Calculated properties

[PBEsol on HSE06 geometries] rutile GeO2 [P4_2/mnm, No. 136], Ir replacing Ge (Ir_Ge), charge 0, spin 1/2, about D2h symmetry, nucleus: Ge with 6 O at 1.86 to 1.91 Å, 3.46 Å from the atom with the most spin, mean of 4 alike (remark: the isotropic part lacks core polarization): ⁷³Ge Fermi contact hyperfine interaction = 2.46 MHz, anisotropic ⁷³Ge hyperfine coupling constant b (A∥ = a + 2b) = 0.02 MHz
[PBEsol on HSE06 geometries] diamond-cubic Ge, Sb–vacancy complex (Sb_Ge–V_Ge), at the measured lattice, charge 0, spin 1/2, about Cs symmetry, nucleus: Ge with 4 Ge at 2.45 to 2.47 Å, 2.47 Å from the atom with the most spin (remark: another electronic state than HSE06's; the isotropic part lacks core polarization): ⁷³Ge Fermi contact hyperfine interaction = 0.09 MHz, anisotropic ⁷³Ge hyperfine coupling constant b (A∥ = a + 2b) = -0.42 MHz
[DD-PBE0 on HSE06 geometries] zinc-blende SiGe [F-43m, No. 216], Tc replacing Si (Tc_Si), an ordered alloy, charge 0, spin 1/2, about D2d symmetry, nucleus: Ge with 3 Si at 2.40 to 2.41 Å and 1 Tc at 2.42 Å, 2.42 Å from the atom with the most spin, mean of 4 alike (remark: the isotropic part lacks core polarization): ⁷³Ge Fermi contact hyperfine interaction = 14.0 MHz, anisotropic ⁷³Ge hyperfine coupling constant b (A∥ = a + 2b) = 0.95 MHz